Simulation summary

| crystal | system | functional | remark | +1/0 transition level above the VBM of bixbyite In2O3 [eV] |
|---|---|---|---|---|
| O vacancy near the interface of amorphous Al2O3 on cubic bixbyite In2O3(001) | d = 1.1 Å from interface 2 into a-Al2O3, first shell 3 Al / 1 In | TASK | one site in one model; one charge is only metastable; a charge may be bound only by the small cell; the same calculation in HSE06 missed its lab check | 2.82 |